DFT results

InGe₂NbO₈ (I4̄m2) | r2SCAN | energy separation ΔE to the next valence band 0.05 eV
NaCaHoH₆ (P6̄) | r2SCAN | energy separation ΔE to the next valence band 0.13 eV
Ca₂CeZrN₄ (P2/m) | r2SCAN | energy separation ΔE to the next valence band 0.24 eV
MgAl₂Te₄ (I4̄) | r2SCAN+rVV10 | energy separation ΔE to the next valence band 0.00 eV
C₁₆H₃₀Al₂N₂O₂ (P1̄) | r2SCAN+rVV10 | energy separation ΔE to the next valence band 0.16 eV
Cs2K2SI2 (I4/mmm) | r2SCAN+rVV10 | energy separation ΔE to the next valence band 0.00 eV
RbKIn2I4 (P2/m) | r2SCAN+rVV10 | energy separation ΔE to the next valence band 0.14 eV
CaCuScSe₃ (P2₁/m) | r2SCAN | energy separation ΔE to the next valence band 0.27 eV
KNa₂P₃O₉ (P1̄) | r2SCAN | energy separation ΔE to the next valence band 0.08 eV
C₁₁H₁₄BrNO₃S (P1̄) | r2SCAN+rVV10 | energy separation ΔE to the next valence band 0.05 eV
Ga₅As₃Se₃ (Pmm2) | r2SCAN+rVV10 | energy separation ΔE to the next valence band 0.37 eV
RbC₂N₇O₆ (P1̄) | r2SCAN | energy separation ΔE to the next valence band 0.05 eV
Cs₂NaAlBi₂ (Ibam) | r2SCAN+rVV10 | energy separation ΔE to the next valence band 0.00 eV
Nd₅O₄(TeO₃)₂Cl₃ (C2/m) | r2SCAN | energy separation ΔE to the next valence band 0.00 eV
Ca3GaN3 (R3m) | r2SCAN | energy separation ΔE to the next valence band 0.00 eV
LiCa₂AtO₆ (R3̄) | r2SCAN | energy separation ΔE to the next valence band 0.05 eV
RbHgF₂ (Pm) | r2SCAN | energy separation ΔE to the next valence band 1.39 eV
NaLiCu2Cl4 (I-42m) | r2SCAN | energy separation ΔE to the next valence band 0.00 eV
LiMg₂ReN₄ (Pmn2₁) | r2SCAN | energy separation ΔE to the next valence band 0.00 eV
CsCaBi (P4/nmm) | r2SCAN+rVV10 | energy separation ΔE to the next valence band 0.00 eV
Cs₃Y₂(NH₂)₉ (R3̄c) | r2SCAN | energy separation ΔE to the next valence band 0.01 eV
SrYAgSe₃ (Cmcm) | r2SCAN+rVV10 | energy separation ΔE to the next valence band 0.00 eV
Cu₂ZnGeSe₂S₂ (Pmn2₁) | r2SCAN | energy separation ΔE to the next valence band 0.13 eV
CsYSeS (P6₃mc) | r2SCAN+rVV10 | energy separation ΔE to the next valence band 0.00 eV
K₂Hg₃F₈ (C2/m) | r2SCAN | energy separation ΔE to the next valence band 0.04 eV
Bi₂ZnO₅ (Pbca) | r2SCAN | energy separation ΔE to the next valence band 0.00 eV
C₂₂H₁₀O₄ (P1̄) | r2SCAN+rVV10 | energy separation ΔE to the next valence band 0.03 eV
Ba₃ZrTi₂O₉ (P3̄m1) | r2SCAN | energy separation ΔE to the next valence band 0.00 eV
Ag₆MgF₈ (R3̄) | r2SCAN | energy separation ΔE to the next valence band 0.00 eV
LaAuOTe (Cmme) | r2SCAN | energy separation ΔE to the next valence band 0.43 eV
Ag₃CrO₄F (P4̄3m) | r2SCAN | energy separation ΔE to the next valence band 0.30 eV
Tl(HF)₂(AsF₆) (C2/m) | r2SCAN | energy separation ΔE to the next valence band 1.10 eV